First-principles data

Crystal, Symmetry, System, Theory, Electron affinity [eV]
In2O(PO4), No. 2, "(01-1)-oriented surface, top layer O, then O, from the bulk band edges", HSE, 3.83